Computed values

| Compound | Case | Method | Remark | Result |
|---|---|---|---|---|
| reaction in which H$_2$O$_2$ oxidizes the Si-Si bond of the silicon model cluster Si(SiH$_3$)F$_2$-SiH$_3$ in water | without additional explicit water molecules, one-step (concerted) oxidation, etchant at 1 M | ωB97M-V/SMD//B3LYP-D4 | this method missed its lab check; a closed shell was kept, though an open one is lower; probably too high, as this functional overestimates saddles with a long O-O bond | Gibbs free energy of activation from the separated reactants, 2 × Si–O formed, Si–Si and O–O broken, H transferred, T = 25 °C 137.4 kJ mol⁻¹ |
| reaction in which aqueous acid, as H$_3$O⁺, hydrolyzes the Ti–N bond of a Ti(OH)$_3$-NHTi(OH)$_3$ cluster mimicking an oxidized titanium nitride surface | 3 additional explicit water molecules, 1 M etchant, hydrolysis | ωB97M-V/C-PCM//B3LYP-D4 | this method missed its lab check; no saddle was found, so a constrained structure stands in for it; includes the metal's uptake of water; the metal may hold too few waters; forms with a further bridge, which can be much lower, were left out | G(TS) − ΣG(isolated reactants) for Ti–N bond cleavage at 25 °C -28.0 kJ mol⁻¹ |
| Sn-O bond cleavage of the Sn(CH$_3$)$_2$(OH)-OSn(OH)$_2$CH$_3$ cluster for a tin-oxo resist, by OH⁻ anion in aqueous solution | 3 additional explicit water molecules, 1 M etchant, hydrolysis | r²SCAN-D4/SMD//B3LYP-D4 | this method missed its lab check; no saddle was found, so a constrained structure stands in for it; includes the metal's uptake of water; the metal may hold too few waters; forms with a further bridge, which can be much lower, were left out | G(TS) − ΣG(isolated reactants) for Sn–O bond cleavage at 25 °C -19.6 kJ mol⁻¹ |
| the aqueous cleavage of the Ti-O bond of Ti(OH)3-OTi(OH)3 (a cluster model of TiO2) by water (helped by NH3) | 3 further explicit waters, etchant at 1 mol/L, hydrolysis | PBE0-D3(BJ)/SMD//B3LYP-D4 | this method missed its lab check; includes the metal's uptake of water; the metal may hold too few waters; forms with a further bridge, which can be much lower, were left out | G(TS) − ΣG(isolated reactants) for Ti–O bond cleavage at 25 °C 33.5 kJ mol⁻¹ |
| NH$_3$-facilitated water attack on cluster-modeled In$_2$O$_3$ (In(OH)$_2$(H$_2$O)-OIn(OH)$_2$(H$_2$O)) with In-O bond rupture in an aqueous medium | 3 additional explicit water molecules, 1 M etchant, hydrolysis | LC-ωPBE-D3(BJ)/SMD//B3LYP-D4 | this method missed its lab check; in ωB97M-V/SMD it lies below a neighboring minimum, so is no barrier from that side; includes the metal's uptake of water; the metal may hold too few waters; forms with a further bridge, which can be much lower, were left out | G(TS) − ΣG(isolated reactants) for In–O bond cleavage at 25 °C -17.4 kJ mol⁻¹ |
| aqueous acid attack by H$_3$O⁺ on cluster-modeled SnO$_2$ (Sn(OH)$_3$-OSn(OH)$_3$) with hydrolytic Sn-O bond rupture | 2 additional explicit water molecules, 1 M etchant, hydrolysis | ωB97M-V/SMD//B3LYP-D4 | this method missed its lab check; in ωB97M-V/SMD it lies below a neighboring minimum, so is no barrier from that side; includes the metal's uptake of water; the metal may hold too few waters; forms with a further bridge, which can be much lower, were left out | G(TS) − ΣG(isolated reactants) for Sn–O bond cleavage at 25 °C -39.5 kJ mol⁻¹ |
| Ge–H bond of the SiGe model cluster GeH(SiH$_3$)$_2$–H oxidized by aqueous CH3C(O)OOH in the presence of HF | 3 more explicit waters, c(etchant) = 1 mol/L, etchant preassembled, oxidation in one step | ωB97M-V/C-PCM//B3LYP-D4 | this method missed its lab check; probably too high, as this functional overestimates saddles with a long O-O bond | free energy of activation relative to isolated reactants at 25 °C for germanium–oxygen and hydrogen–oxygen bond formation with germanium–hydrogen and oxygen–oxygen bond cleavage and transfer of 2 H 134.4 kJ mol⁻¹ |
| aqueous cleavage of the Sn-O bond of Sn(CH3)2(OH)-OSn(OH)2CH3 (a cluster model of a tin-oxo resist) by water | hydrolysis in pure H₂O, 3 explicit waters in addition to the reactants | ωB97M-V/SMD//B3LYP-D4 | this method missed its lab check; no saddle was found, so a constrained structure stands in for it; includes the metal's uptake of water; the metal may hold too few waters; forms with a further bridge, which can be much lower, were left out | G(TS) − ΣG(isolated reactants) for Sn–O bond cleavage at 25 °C 21.8 kJ mol⁻¹ |